{"compound": "adsorbate-free CoSi2(111) cut to expose an intact Si-Co-Si sandwich layer", "system": "Cl atom (bonded to Al) of intact adsorbed AlCl3, adsorbed at an areal density of 0.91/nm²", "method": "PBEsol ΔSCF on r2SCAN+rVV10 geometries", "remark": "not checked against measurements", "Cl 2p3/2 core-level shift (CLS) from Cl bound to Al in gas-phase AlCl3 after conversion to the vacuum scale by adding the adsorbate-free surface's work function [eV]": -2.64}
{"compound": "α-cristobalite SiO2(101) with 4.9 single silanols per nm²", "system": "Cl atom (in Cl2H2MoO2; bonded to Mo; accepting 2 H bonds from O) of the adsorbed product of the step O-MoCl3(OH)* + H2O → O-MoCl2(OH)2* + HCl (earlier: MoCl5 binds at O-H and loses Cl as HCl, then H2O replaces the grafted group's Cl with OH, releasing HCl), coverage 0.61 per nm²", "method": "HSE06 ΔSCF on r2SCAN+rVV10 geometries", "remark": "not checked against measurements; the product may have lower forms", "Cl 2p3/2 core-level shift with respect to H-bound Cl in gaseous HCl [eV]": -2.72}
{"compound": "bare RuAl(110)", "system": "Cl atom (bonded to Al and 2 Ru of the surface; one of 3 alike) of reacted SiMeCl3 (split into CH3Si (on Al and Ru) and 3 × Cl (on Al and Ru)), coverage 1.00 per nm²", "method": "PBEsol ΔSCF on r2SCAN+rVV10 geometries", "remark": "not checked against measurements; other products may be lower", "core-level Cl 2p3/2 binding-energy shift (relative to Cl bonded to Si in gaseous SiMeCl3, after adding the adsorbate-free surface's work function) [eV]": -2.47}
{"compound": "clean Si(100)-p(2×2) surface with asymmetric dimers", "system": "Cl atom (in ClMoO2; bonded to Mo) of the adsorbed product of the step MoO2Cl2 → MoO2Cl* + Cl*, adsorbed at an areal density of 0.85/nm²", "method": "PBEsol ΔSCF on r2SCAN+rVV10 geometries", "remark": "not checked against measurements; the product may have lower forms; less sure, as electrons probably drifted into a level that the hole pulls down", "Cl 2p3/2 core-level shift with respect to Mo-bound Cl in gaseous MoO2Cl2 [eV]": -2.78}